Calculated properties

- AgCdGaTe3 [C222]: DFT-r2SCAN magnetic moment 0.0 μB/atom
- BiCuTe2 [P3m1, trigonal]: DFT-HSE06 (remark: without spin-orbit coupling) calculated band gap 1.1 eV